diffusion of the pair of substitutional Cu and a vacancy on Ni sites along the (110) twin boundary in MnP-type NiSi
functional: r2SCAN meta-GGA
remark: not checked against measurements
E_segr vs the same defect in bulk NiSi (<0 = bound): -0.65 eV